Calculated properties

compound  symmetry  case  method  result
Pb4SnSe5  R-3m  Sb substituting for Sn, 1 in 4  HSE  calculated width of the largest electronic gap close to EF 0.302 eV; calculated gap between the highest occupied and lowest unoccupied levels 0.000 eV
monoclinic HCuOF  No. 14  neutral fluorine monovacancy (V_F), supercell of 32 atoms  HSE  calculated width of the largest electronic gap close to EF 2.068 eV; calculated gap between the highest occupied and lowest unoccupied levels 2.068 eV; total spin moment per cell 1 μB; largest on-site spin moment 0.796 μB
triclinic Mg3Cd4Se2Te5  No. 1  mercury replacing cadmium (Hg_Cd) (site 1 of 4), substitution level 1/8  MN12-SX  calculated width of the largest electronic gap close to EF 1.887 eV; calculated gap between the highest occupied and lowest unoccupied levels 1.887 eV
Cd3Zn5Te8  R3m  neutral Te vacancy (site 1 of 8), 48-atom cell  HISS  calculated width of the largest electronic gap close to EF 2.021 eV; calculated gap between the highest occupied and lowest unoccupied levels 2.021 eV